Calculated properties

Within r2SCAN+rVV10, In(NH3)3Cl3 (P-1) is found to have a first-neighbor distance r(N–H) of 1.02 Å, a first-neighbor distance r(In–N) of 2.22 Å and a first-neighbor distance r(H–Cl) of 2.32 Å. Within DFT (r2SCAN), TiMn2GaC2 (P63/mmc) is found to have a first-neighbor distance r(Mn–C) of 1.96 Å, a first-neighbor distance r(Ti–C) of 2.16 Å and a first-neighbor distance r(Mn–Ga) of 2.67 Å. Ca$_2$Na$_3$O$_6$U (C2/m, monoclinic) was studied in r2SCAN+U, where its first-neighbor distance r(U–O) equals 2.16 Å, its first-neighbor distance r(Ca–O) equals 2.36 Å and its first-neighbor distance r(Na–O) equals 2.45 Å. Cl$_4$KOV (C2, monoclinic) was studied in r2SCAN+rVV10, where its first-neighbor distance r(V–O) equals 1.58 Å, its first-neighbor distance r(V–Cl) equals 2.26 Å and its first-neighbor distance r(K–Cl) equals 3.15 Å. F$_{19}$Fe$_{10}$O (P1, triclinic) was studied in r2SCAN+U, where its first-neighbor distance r(Fe–O) equals 1.81 Å and its first-neighbor distance r(Fe–F) equals 1.97 Å. Within DFT (r2SCAN), KBi3O4I2 (Amm2) is found to have a first-neighbor distance r(Bi–O) of 2.21 Å, a first-neighbor distance r(K–O) of 2.69 Å, a first-neighbor distance r(K–I) of 3.47 Å and a first-neighbor distance r(Bi–I) of 3.57 Å. Hf$_3$Rh$_4$Y (R$\bar{3}$m, rhombohedral) was studied in DFT (r2SCAN), where its first-neighbor distance r(Hf–Rh) equals 2.61 Å and its first-neighbor distance r(Y–Rh) equals 3.05 Å. Within r2SCAN+U, apatite-type Ba$_5$FMn$_3$O$_{12}$ is found to have a first-neighbor distance r(Mn–O) of 1.69 Å, a first-neighbor distance r(Ba–F) of 2.58 Å and a first-neighbor distance r(Ba–O) of 2.65 Å.